Computed values

compound; space group; system; method; result
RbCoF₄; P4/mmm; -; r²SCAN+U; density 3.89 g/cm3
SmBeHS₂; P6₃mc; -; DFT-r2SCAN; density 4.60 g/cm3
MgPdBr₆; R3; -; r²SCAN+rVV10; total magnetic moment per atom 0.0 μ_B/atom
LiBaInSb2; I-4m2; element: Ba; PBEsol, harmonic; one-dimensional root mean square displacement of barium atoms at 298 K (PBEsol) 0.144 angstrom
BaHf(PO4)2; P-3m1; -; DFT-r2SCAN; calculated band-gap energy 5.1 eV
delafossite KCeS₂; -; -; DFT-r2SCAN; "shear modulus μ 25 GPa; tensile modulus 63 GPa"
Pb₃InTe₄; Fm3̄m; -; r²SCAN+rVV10; total magnetic moment per atom 0.0 μ_B/atom
Ni₂ZnGa₂Sb; P3̄m1; -; DFT-PBE; total magnetic moment per atom 0.0 μ_B/atom
NbMnH₃; Cmcm; -; DFT-r2SCAN; calculated band-gap energy 0.0 eV
ReP₂O₇; Pa3̄; -; DFT-r2SCAN; "density 4.32 g/cm3; ΔE vs. competing phases 42 meV atom⁻¹; E_coh 5.45 eV/atom"
Cs2MnCrS4; C2; -; DFT-r2SCAN; "density 3.35 g/cm3; ΔE vs. competing phases 18 meV atom⁻¹; E_coh 3.70 eV/atom"
CsClO₄; F4̄3m; -; DFT-r2SCAN; total magnetic moment per atom 0.0 μ_B/atom